Compound; Space group; System; Method; Electron affinity [eV]
Ca2(Se2O5)(SeO3); P-1; (010)-oriented surface, terminated by O over O, Se and Se, from the bulk band edges; r²SCAN; 2.74